KCeRu2O6 (space group P4/mmm)
functional: DFT (PBEsol)
remark: doubtful
largest spin moment on one atom: 0.369 μB

Eu₃SnSeTe₃ (space group R3m)
functional: HISS
largest spin moment on one atom: 6.973 μB

V₂MoTe₆ (space group P-6m2)
functional: HSE06 hybrid DFT
largest spin moment on one atom: 1.475 μB

Sn₂MnSe₃S₃ (space group Cm), +1.5% biaxial (001) strain at constant perpendicular cell length
functional: rVV10
largest spin moment on one atom: 3.014 μB
energy relative to the unstrained cell: 3.070 meV/atom
mean in-plane stress, positive in tension: 1.328 GPa